Calculated properties

Compound  System  Theory  Remark  Result
two MnP-type NiSi(010) electrodes joined by 7 S atoms per nm²  layers listed bottom to top, close-packed directions aligned  r2SCAN meta-GGA  an idealized interface  mean Bader charge of the interlayer's S atoms -1.15 e; shortest S-Si distance 2.26 Å; shortest S-Ni distance 2.26 Å
fcc Ir(111)/S (6.9 atoms/nm²)/fcc Ir(111) interface  written from bottom to top, close-packed rows parallel, upper lead a twin of the lower  r2SCAN meta-GGA  an idealized interface  mean Bader charge of the interlayer's S atoms -0.28 e; shortest S-Ir distance 2.28 Å